Simulation summary

1. Al<sub>4</sub>GaP<sub>5</sub> [#160]: r2SCAN+rVV10 bulk modulus B 91 GPa
2. Re<sub>2</sub>MoB [#63]: DFT (PBEsol) bulk modulus B 365 GPa
3. Bi<sub>12</sub>Mg<sub>36</sub>N<sub>11</sub> [#123]: r2SCAN meta-GGA bulk modulus B 75 GPa
4. MgTeBr [#10]: r2SCAN+rVV10 bulk modulus B 41 GPa
5. Ag2Sn2Te3 [P21/c]: r2SCAN+rVV10 bulk modulus B 35 GPa
6. wurtzite InAs [#186]: r2SCAN+rVV10 bulk modulus B 60 GPa; vs measured: InAs (F-43m): bulk modulus = 57.94 GPa
7. Mn<sub>3</sub>B<sub>4</sub> [#71]: r2SCAN meta-GGA bulk modulus B 244 GPa
8. MgPtBi [F-43m]: r2SCAN meta-GGA bulk modulus B 92 GPa
9. RbNi2P2 [C2/m]: r2SCAN meta-GGA bulk modulus B 52 GPa
10. Cu<sub>3</sub>BO<sub>3</sub> [#167]: r2SCAN+U bulk modulus B 89 GPa
11. IrPSe [#29]: r2SCAN+rVV10 bulk modulus B 189 GPa
12. Au2TlSb [Pmc21]: r2SCAN meta-GGA bulk modulus B 28 GPa
13. Dy2MoO6 [C2/c]: r2SCAN+U bulk modulus B 132 GPa
14. TiSiO4 [Cmc21]: r2SCAN meta-GGA bulk modulus B 62 GPa
15. Pd4Cu2S [P4/mmm]: r2SCAN meta-GGA bulk modulus B 158 GPa
16. Ga<sub>2</sub>Ni<sub>3</sub>SbO<sub>8</sub> [#166]: r2SCAN meta-GGA bulk modulus B 188 GPa
17. WO<sub>3</sub> [#62]: r2SCAN+rVV10 bulk modulus B 78 GPa; vs measured: WO3 (P21/c): bulk modulus = 27 GPa
18. ZnSb<sub>2</sub> [#15]: r2SCAN meta-GGA bulk modulus B 48 GPa
19. Sc<sub>7</sub>LiB<sub>8</sub>O<sub>4</sub> [#164]: r2SCAN meta-GGA bulk modulus B 156 GPa
20. IrRhSe<sub>3</sub> [#148]: r2SCAN+rVV10 bulk modulus B 143 GPa
21. ScMg<sub>3</sub>O<sub>4</sub> [#221]: r2SCAN meta-GGA bulk modulus B 151 GPa
22. Ni<sub>4</sub>AgF<sub>12</sub> [#48]: r2SCAN meta-GGA bulk modulus B 79 GPa
23. NbCa<sub>2</sub>Li<sub>3</sub>P<sub>4</sub> [#164]: r2SCAN meta-GGA bulk modulus B 51 GPa
24. InAg<sub>2</sub>BTe<sub>4</sub> [#82]: r2SCAN meta-GGA bulk modulus B 50 GPa